Computed values

Q: What does HSE06 give for monoclinic ordered Sn0.1Ge0.1Si0.8 (space group Cm) (remark: doubtful: it includes the strain energy of another functional's geometry)?
A: The energy of mixing ΔE_mix (reference states: GeSi4 and SnSi4, both in space group C2/m) is 5.221 meV atom⁻¹.